Formula	Symmetry	Method	Modulus of elasticity in shear [GPa]	Young modulus [GPa]	Poisson's ratio (μ)	Mass density [g/cm^3]	Inverse volume compressibility [GPa]	Universal anisotropy factor A_U	expt.
TiIrZnAl	F-43m, no. 216	r2SCAN	54.8	149	0.37	9.65	185	7.8	-
PtInGa2	Cmcm, no. 63	r2SCAN	42.7	113	0.33	10.3	108	1.2	-
Mo2Sb3	C2/m, no. 12	r2SCAN	69.7	173	0.24	8.71	110	0.71	-
Ca4IrO6	R-3c, no. 167	r2SCAN	47.0	125	0.33	5.32	120	1.4	-
Y2NiRh3Ga4	P-4m2, no. 115	r2SCAN	30.4	84.8	0.39	7.91	133	0.42	-
Zr4PtGa	I422, no. 97	r2SCAN	24.0	67.8	0.41	8.60	128	4.5	-
Ti2CuZn5	I4/mmm, no. 139	r2SCAN	59.7	153	0.28	7.10	116	1.7	-
CaLa2Ni6	P6/mmm, no. 191	r2SCAN	32.7	87.3	0.34	6.63	86.7	0.17	-
NbS3	P21/c	r2SCAN+rVV10	28.1	70.2	0.25	4.09	39.3	3.6	NbS3 (distorted ZrSe3 type, P-1): density = 4.143 g/cm³
Pd2Cu3Ag	P4/mmm, no. 123	r2SCAN	43.4	119	0.37	10.4	155	7.9	-
Y8Mg2In	C2/m, no. 12	r2SCAN	28.3	69.9	0.24	4.43	44.2	1.4	-
SrZnFe(PO4)2	P-1, no. 2	r2SCAN+U	40.9	106	0.30	4.25	86.4	0.49	-
BaSr2Pd	Cmcm	r2SCAN+rVV10	8.5	22.0	0.29	4.27	16.7	0.66	-
Sr3CaO4	Pm-3m, no. 221	r2SCAN	63.7	157	0.23	4.64	98.1	0.03	-
TiV2Si6	C222, no. 21	r2SCAN	151	353	0.16	4.53	174	0.12	-
La11V12O36	P1	r2SCAN+U	84.2	218	0.29	6.31	175	0.08	-
YCoB5O10	P21/c	r2SCAN+U	67.3	178	0.32	3.96	159	0.75	-
Nb2Pd2Pt	Immm, no. 71	r2SCAN	90.6	240	0.32	12.4	227	0.84	-
YMn6Sn6	P6/mmm	r2SCAN	47.4	112	0.18	7.35	57.1	0.07	-
Sr2Pt2In	C2/c, no. 15	r2SCAN	29.4	77.0	0.31	8.97	66.9	0.18	-
Sr5In2N4	Cmce, no. 64	r2SCAN	38.1	93.8	0.23	4.90	58.3	0.06	-
V2Zn3	I4/mmm, no. 139	r2SCAN	63.4	160	0.26	7.15	113	2.2	-
Sc6NiCu5	Cmmm, no. 65	r2SCAN	44.4	116	0.31	5.35	99.2	0.04	-
AgAlO2	P63/mmc	r2SCAN	63.5	170	0.34	6.29	172	7.6	-